PBEsol + harmonic transition-state theory on rescaled r2SCAN geometries and vibrations run on WC (tungsten carbide) (P-6m2, hexagonal), interstitial Cl (Cl_i) diffusion, ground state Cl_C with the C atom pushed out, fast axis, weakly anisotropic, p(Cl2) = 1 bar, infinite dilution, compound formation suppressed (remark: not checked against measurements; the small cell strains the interstitial, raising its energy; the small cell strains the saddle, raising its energy; a lower path may have been missed) finished: log₁₀ of the permeability Φ (atoms m⁻¹ s⁻¹) at 100 °C = -157.1, log₁₀ of the permeability Φ (atoms m⁻¹ s⁻¹) at 400 °C = -79.2, log₁₀ of the permeability Φ (atoms m⁻¹ s⁻¹) at 800 °C = -43.0